## As4 In2 Mg1 Sn1 (Fmm2, orthorhombic)
r2SCAN results
volume: 28 Å³ per atom

## Zn3Se2Te (I-4m2)
LAK results
volume: 26 Å³ per atom